Within hybrid DFT (HSE06), cubic SnCuRhMg (F-43m) is found to have a volume per atom of 15.7 Å3/atom.
Within DFT (r2SCAN), rhombohedral NbCsO3 (R3m) (remark: doubtful) is found to have a reciprocal of the direction-averaged inverse hole effective mass of 2.383 mₑ.
Within PET-OMat-S (machine-learned potential), orthorhombic AlGa5N6 (C222) is found to have a formation energy per atom of -0.67 eV per atom.
Within r²SCAN+D3(BJ), HfPtS4 (P-3m1) is found to have a softest optical mode frequency at q = 0 (negative if unstable) of 27.17 cm^-1, an orientation-averaged phonon thermal conductivity at 300 K of 39.95 W m-1 K-1, a phonon thermal conductivity perpendicular to the c-axis at 300 K of 59.04 W m-1 K-1 and a Tr(κ_L)/3 at 300 K with zero isotopic mass variance of 41.01 W m-1 K-1.
Within DFT (r2SCAN), trigonal Na2K3RbAs2 (P3m1) (uniaxial strain ε = -3% along [11-20]) is found to have a calculated direct band gap of 0.541 eV.
Within DFT (r2SCAN), rhombohedral Ga2BaB2O7 (R32) is found to have a formation energy per atom of -2.52 eV per atom.
Within AM05, orthorhombic Sc3As2Se (Immm) is found to have an average DOS within approximately ±0.2 eV of the Fermi level of 0.308 states/eV per atom.
Within DFT (LDA), Rb2PdH6 (Fm-3m) (-0.8% uniaxial strain along [110]) is found to have an E_strain of 0.113 meV/atom and a uniaxial tensile stress (negative in compression) of -0.168 GPa.
Within r²SCAN+D3(BJ)+SOC, monoclinic ScBrI2 (C2/m) is found to have a formation energy per atom of -1.79 eV per atom.
rhombohedral Ti2Se3 (R-3c) was studied in PET-OMat-S (machine-learned potential), where its formation energy per atom equals -1.11 eV per atom.
Within DFT (r2SCAN), D022 VAl3 (I4/mmm) (+0.5% biaxial strain in the (110) plane) is found to have an a of 3.751 angstrom, a unit-cell edge length c of 8.282 angstrom, a ρ of 3.758 g cm⁻³, an average nearest-neighbor distance ⟨d_NN⟩ of 2.644 angstrom, a shortest V–neighbor distance in the first coordination shell of 2.644 angstrom and a maximum distance from V to its first-shell neighbors of 2.794 angstrom. Experiment gives unstrained VAl3 (tetragonal, I4/mmm) a = 3.78, c = 8.322 Å.
rock-salt CaSe (Fm-3m) was studied in DFT-PBEsol, where its highest Gamma-point phonon wavenumber of the calculated cell equals 199.0 cm^-1.
Within vdW-DF-cx, trigonal In2Se (P-3m1) is found to have an average DOS within approximately ±0.2 eV of the Fermi level of 0.294 states/eV per atom and an average Fermi velocity of 8.244 10⁵ m/s.
Within SCAN+rVV10, ZrNbCO (P4/mmm) (on the lattice of ZrNbCN) is found to have a calculated E_gap of 0.00 eV.
orthorhombic SnZnO3 (Amm2) was studied in hybrid DFT (HSE06), where its volume per atom equals 16.7 Å3/atom.
rhombohedral SnSb2Te4 (R-3m) (uniaxial strain ε = -1.5% along [1-100]) was studied in LC-ωPBE, where its calculated direct band gap equals 3.476 eV.